monoclinic Cr2VAs2I2 in C2/m, #12, (001)-plane biaxial strain: +1%
functional: SevenNet-0 (machine-learned potential)
atomic volume: 23.5 Å³ per atom